BaSm2PtO5 [P4/mbm] | r2SCAN meta-GGA | K/μ 2.31 | longitudinal wave velocity 5.02 km s⁻¹ | shear-wave speed c<sub>s</sub> 2.63 km s⁻¹ | mean sound velocity v<sub>m</sub> 2.94 km s⁻¹ | Debye temperature (Θ<sub>D</sub>) 358 K | κ<sub>L</sub>,min 0.96 W/(m K)